Computed values

| compound | symmetry | case | experimental value | functional | remark | result |
|---|---|---|---|---|---|---|
| Pt₄NbSe₈Te₂ | P3m1, no. 156 | - | - | HSE06+D3(BJ) | - | computed band gap E_g 0.00 eV |
| RhLiNa₂H₆ | P-3m1, no. 164 | - | - | r²SCAN | - | enthalpy of formation -0.44 eV/atom |
| C6N6O3 | P21 | +2.25% biaxial strain in the (001) plane, other dimensions held | - | rVV10 | - | total energy per atom referenced to zero strain 0.988 meV/atom; avg. in-plane stress (+ = tension) 0.509 GPa |
| Ni₄PdTi | F-43m, no. 216 | -1.2% uniaxial strain along [001] | - | GGA-PBEsol | - | DOS near E_F (about ±0.2 eV) 1.057 states/eV per atom; total energy per atom referenced to zero strain 1.380 meV/atom; uniaxial tensile stress (negative in compression) -3.040 GPa |
| CuScO₃ | R-3c, no. 167 | - | - | PBEsol+U | - | DOS near E_F (about ±0.2 eV) 0.264 states/eV per atom |
| Al₅In₂As₄P₃ | R3m, no. 160 | - | - | GGA-PBEsol | - | m_e* 0.35 mₑ |
| MoW8 | I4/mmm | - | - | r²SCAN | - | crystal density 18.13 g/cm^3; mean nearest-neighbour (NN) spacing 2.745 Å; lattice parameter a 9.507 Å; c 3.175 Å; ⟨d_NN⟩ (Mo site, 8-fold coordination) 2.745 Å |
| InAg₂AsS₄ | Aem2, no. 39 | - | - | PET-MAD-S 1.6 (machine-learned potential) | - | mean atomic volume 24.1 A^3/atom |
| RhBO₃ | R-3c, no. 167 | - | - | RPA@r²SCAN | doubtful: it includes the strain energy of another functional's geometry | enthalpy of formation -1.73 eV/atom |
| Cu₂Ag₂Pt₃ | C2/m, no. 12 | - | - | MACE-MPA-0 (machine-learned potential) | without LO-TO splitting | highest optical phonon frequency at Γ 187 1/cm |
| Zn₃Ni₂CoIr₃Y₆ | Imm2, no. 44 | -2.25% uniaxial strain along [001], other dimensions held | - | GGA-PBEsol | - | computed band gap E_g 0.00 eV |
| ZnAg₂Si₂ | C2/m, no. 12 | - | - | DFT-LDA | - | mean atomic volume 17.0 A^3/atom |
| hexagonal Mg2Ni | P6222 | - | formation enthalpy = -12.4 kcal/mol, or -0.179 eV/atom (hexagonal, 298 K) | PET-OMat-S (machine-learned potential) | - | enthalpy of formation -0.17 eV/atom |
| Pd₅Pt₄ | I4/mmm, no. 139 | at 6 GPa | - | EAM (force field) | - | mean atomic volume 14.7 A^3/atom |
| Ba2AlTaO6 | Fm-3m | - | - | SevenNet-0 (machine-learned potential) | without LO-TO splitting | highest optical phonon frequency at Γ 739 1/cm |
| Al₈AgNiPt₂ | P2/m, no. 10 | - | - | GGA-PBEsol | - | ⟨d_NN⟩ (Al site, 12-fold coordination) 2.737 Å |